DFT results

r2SCAN predicts that the barium lead zirconium oxide BaPbZr2O6 (space group Amm2) (under an applied pressure of 3 GPa) has a conduction-band effective mass of 0.64 m0.

r2SCAN+SOC gives Pb3SnTi2O9 (space group Cm) (-1% uniaxial strain along [010]) (remark: doubtful) a conduction-band effective mass of 1.76 m0.

PBEsol predicts that the thallium aluminum fluoride TlAlF4 (space group I4/mcm) (biaxially strained by +0.75% in the (110) plane) has a conduction-band effective mass of 0.54 m0.

Experimentally, SiC (R3m) has an electron mass of 1 m_e (15R). optB88-vdW predicts that 15R-SiC has a conduction-band effective mass of 0.36 m0.

r2SCAN predicts that Ga6AlN7 (space group C2/m) (+1% biaxial strain in the (100) plane) has a conduction-band effective mass of 0.26 m0.

GLLB-SC predicts that h-BN has a conduction-band effective mass of 0.67 m0.

PBE+U predicts that the tin tungsten oxide SnWO5 (space group Pmc2_1) has a conduction-band effective mass of 0.53 m0.

PBEsol+D3 gives B2 Ba1 S4 (space group Cc) (biaxially strained by +2.4% in the (100) plane) (remark: doubtful: the k-points may have missed a band edge, or a crossing of bands) a conduction-band effective mass of 1.18 m0.

PBEsol predicts that the calcium fluoride CaF2 (space group Fm-3m) (sheared by +6.75% between the [001] and [110] axes) has a conduction-band effective mass of 0.55 m0.

PBEsol gives the zinc hafnium titanium oxide Zn2HfTiO6 (space group C2/m) a conduction-band effective mass of 1.21 m0.

revPBE+D3(BJ) predicts that O8 Si3 Sn1 (space group C2) has a conduction-band effective mass of 0.82 m0.

optB88-vdW predicts that cubic perovskite YAlO3 has a conduction-band effective mass of 0.47 m0.

r2SCAN gives Pb2ZrHfO6 (space group P4mm) a conduction-band effective mass of 0.32 m0.

LDA predicts that GaB5N6 (space group P-62m) (-2.4% biaxial strain in the (11-20) plane) (remark: doubtful) has a conduction-band effective mass of 0.92 m0.

BLYP gives C2 Hf1 Si1 (space group R3m) a conduction-band effective mass of 0.63 m0.

PBE predicts that C1 N4 Si2 (space group Aea2) ((001) biaxial strain, ε∥ = +3.6%, ε⊥ = 0) has a conduction-band effective mass of 0.90 m0.

PBEsol+U gives the zirconium tungsten oxide ZrWO5 (space group I4mm) (remark: doubtful) a conduction-band effective mass of 0.40 m0.

PBEsol gives YInGaN3 (space group C2/m) (on the lattice of YInAlN3) a conduction-band effective mass of 0.13 m0.

WC gives Al3 As1 P2 (space group P3m1) a conduction-band effective mass of 0.32 m0.

PBEsol predicts that the copper tantalum sulfide CuTaS3 (space group Pnma) (uniaxially strained by -1.5% along [001]) has a conduction-band effective mass of 0.81 m0.

r2SCAN predicts that the magnesium cadmium zinc oxide Mg2CdZn5O8 (space group Cm) (biaxially strained by -0.5% in the (001) plane) has a conduction-band effective mass of 0.24 m0.

PBEsol predicts that In1 Na5 S2 Se2 (space group P2_1) has a conduction-band effective mass of 0.23 m0.

r2SCAN gives Ge6 Se1 Te5 (space group Cm) (biaxially strained by -2% in the (001) plane) a conduction-band effective mass of 0.22 m0.

PBEsol predicts that spinel MgRh2O4 (uniaxially strained by -3% along [001]) (remark: doubtful) has a conduction-band effective mass of 0.56 m0.

PBE+U predicts that Ge1 O6 Pb1 Ti2 (space group P4/mmm) has a conduction-band effective mass of 0.28 m0.

LDA gives GeSiO4 (space group C2) (+1.6% biaxial strain in the (001) plane) a conduction-band effective mass of 0.55 m0.

GFN1-xTB (tight binding) gives the tungsten molybdenum sulfide W3MoS8 (space group Imm2) (biaxially strained by +2.25% in the (010) plane) a conduction-band effective mass of 0.70 m0.

PBEsol gives the barium strontium zirconium oxide Ba3SrZr2O8 (space group Amm2) (remark: doubtful) a conduction-band effective mass of 0.52 m0.

rev-vdW-DF2 predicts that F2 H1 Na3 (space group C2/m) (uniaxially strained by +1.6% along [100]) has a conduction-band effective mass of 1.03 m0.

r2SCAN gives Br2 O11 Te6 (space group Cmcm) a conduction-band effective mass of 0.92 m0.

GLLB-SC gives the hafnium zirconium titanium sulfide Hf2ZrTiS8 (space group P-42m) (under an applied pressure of 5 GPa) (remark: doubtful) a conduction-band effective mass of 0.72 m0.

PBEsol gives Sr4ZrHf3O12 (space group Pmmm) (at 2 GPa) a conduction-band effective mass of 0.47 m0.